## Ta3Se2 [I4/mmm], (001) slab
r²SCAN+D4 results
work function: 3.74 eV

## NiAs-type nickel monotelluride, (20-21) slab
DFT (r2SCAN) results
work function: 4.74 eV

## Zr6CN [P-31c], (11-22) slab
DFT (r2SCAN) results
work function: 3.78 eV

## NiCoTe2 [P-3m1], (10-11) slab
DFT (r2SCAN) results
work function: 4.73 eV

## PdGaSn [F-43m], (100) surface
DFT-PBEsol results
work function: 4.47 eV

## Zr2Sn [P63/mmc], (10-10) slab
DFT (r2SCAN) results
work function: 3.61 eV

## CsMo2O6 [Cmmm], (101) slab
DFT (r2SCAN) results
work function: 3.27 eV

## Sc4ZrN4 [R-3m], (0001) surface
DFT (r2SCAN) results
work function: 4.58 eV